CuSnAs [P3m1]
functional: r2SCAN
Cu 3d projected DOS at the Fermi level (states/eV per Cu atom): 0.082
Sn 5s projected DOS at the Fermi level (states/eV per Sn atom): 0.045
Sn 5p projected DOS at the Fermi level (states/eV per Sn atom): 0.18
As 4s projected DOS at the Fermi level (states/eV per As atom): 0.006
As 4p projected DOS at the Fermi level (states/eV per As atom): 0.33